DFT results

Ag2MgSnSe4 in I-4 was studied in r2SCAN+rVV10, where its bulk modulus K equals 51 GPa.
Within DFT-r2SCAN, Sc3MgAg4 in P4/mmm is found to have a bulk modulus K of 82 GPa.
Within DFT-r2SCAN, Ba3Ge6O9N4 in P3 is found to have a bulk modulus K of 76 GPa.
Mn7(HPO4)4(PO4)2 in P-1 was studied in r2SCAN+U, where its bulk modulus K equals 96 GPa.